DFT results

HoGeSi (Cmcm) / r2SCAN / ρ 7.21 g/cm³ / E_compound − E_competing phases 57 meV/atom / electronic DOS g(E_F) 0.39 per eV per atom
Ta4SiB (P4/mcc), (100) facet / r2SCAN / specific surface energy 3.1 J/m2